DFT results

[r2SCAN+rVV10] PtSSe (P-3m1, trigonal), neutral Pt vacancy defect (VPt), 24-atom host supercell: density of states within about 0.4 eV of the Fermi energy = 0.230 states/eV per atom
[MS-PBEl] Y2TiPd9 (P4/mmm, tetragonal), neutral native Y interstitial (Y(i)), 24-atom host supercell (remark: doubtful: the cell's symmetry or starting geometry may have kept it from a lower structure): density of states within about 0.4 eV of the Fermi energy = 0.312 states/eV per atom
[GGA-PBEsol] Nb5AsTe2 (Pm, monoclinic), large pair separation: density of states within about 0.4 eV of the Fermi energy = 0.654 states/eV per atom, defect–defect interaction energy (negative if attractive) = -1.037 eV
[r2SCAN-L] NiAs-type SnCu (P63/mmc): density of states within about 0.4 eV of the Fermi energy = 0.338 states/eV per atom